Computed values

Sc8TaSbS4 (space group Amm2); TPSS (remark: doubtful: it includes the strain energy of another functional's geometry); Sc4SbS2–Sc4TaS2 mixing energy (Cmcm endmembers as reference) -8.341 meV per atom